Simulation summary

crystal	symmetry	system	method	density of states within about 0.4 eV of the Fermi level [states/eV per atom]
monoclinic VCu2SeS3	Cm, monoclinic	-	MS0	0.581
rhombohedral Al3MoSc2	R-3m, rhombohedral	neutral Sc vacancy, 24-atom cell	MS-B86bl	0.688
rhombohedral Y8CTe3S3	R-3m, rhombohedral	P replacing S, 1 in 6	DFT-LDA	0.480
rhombohedral Pt3Se4Te2	R3, rhombohedral	-	DFT-LDA	0.335
Ta3Mo5C4N4	Cm	P substituting for C (site 3 of 3), 1 in 8	r2SCAN meta-GGA	0.330
MoPd7Rh	Fmm2	-	optB88-vdW	1.003
cubic CdCu4Yb	F-43m, cubic	neutral Cu on the Cd site, 24-atom cell	DFT (PBEsol)	0.473
orthorhombic Zn4AuSr2Ge3	C222, orthorhombic	Ca replacing Sr, 1 in 6	r²SCAN+D3(BJ)+SOC	0.275